## Li2CaSiSTe3 (space group Cm)
DFT (PBEsol) results
mean electron effective mass: 0.37 m_e

## AlScBi2O6 (space group R3)
DFT (PBEsol) results
mean electron effective mass: 0.56 m_e

## Sc2SrS4 (space group I422)
EV93 results
mean electron effective mass: 0.92 m_e

## Cs2H2SSe (space group Pm)
DFT (r2SCAN) results
mean electron effective mass: 0.41 m_e